DFT results

When La2PbSnO6 (space group R-3, #148) is calculated with r2SCAN+rVV10, the hole eff. mass (directional harmonic avg.) is 1.674 m₀.
We ran SevenNet-l3i5 (machine-learned potential) on ThTc2Si2 (space group I4/mmm) (+0.8% biaxial strain in the (001) plane) and found that its volume is 18.0 Å3/atom.
We ran PBEsol on MgGeTi2O6 (space group R3, #146) (+3% biaxial strain in (11-20), no Poisson relaxation) and found that its electron band mass is 1.82 m₀.
When Na2BaSi4 (space group Ima2) is calculated with PBEsol (remark: doubtful: it includes the strain energy of another functional's geometry), the heat of formation is -0.21 eV/atom.